We ran DFT (r2SCAN) on Ru-for-Si substitution at the (011) twin interface in MnP-type NiSi (one segregated atom for every 0.66 nm² of boundary) (remark: not checked against measurements) and found that its energy change on moving the solute from a substitutional site in bulk NiSi to the most stable segregation site is -0.20 eV.